Simulation summary

crystal, case, theory, remark, result
"C2H2 adsorbed on Ru(0001), with a quarter layer of O in hcp hollows (2×2)", "coverage 0.99 per nm², intact", rev-vdW-DF2, not checked against measurements, "energy of adsorption, negative when adsorption is favorable -2.62 eV"
acetylacetone (enol) adsorbed on amorphous HfO2 with 6.7 OH per nm², "not dissociated, surface concentration 0.84E14 cm-2", HSE06-D3//r2SCAN+rVV10, "not checked against measurements; one small patch, and a learned potential made the glass", "energy of adsorption, negative when adsorption is favorable -1.46 eV"
SiMe3(OH) adsorbed on α-cristobalite SiO2(101) with 2.4 OSiMe3 and 2.4 OH per nm², "not dissociated, surface concentration 0.61E14 cm-2", RPBE-D3//r2SCAN+rVV10, "not checked against measurements; distant slab atoms move, so it may depend on the cell's size; one of several forms of this termination", "energy of adsorption, negative when adsorption is favorable -0.55 eV"
W(110) with adsorbed AlBr₃, -, RPBE//rev-vdW-DF2, "the same calculation in rev-vdW-DF2 missed its lab check; a pose with a barely broken bond is lower; some starts fell apart, so it may be short-lived", "Ead (negative = bound) -1.51 eV; formation energy (reference species: Al(s), HBr(g), H₂(g)) -4.42 eV"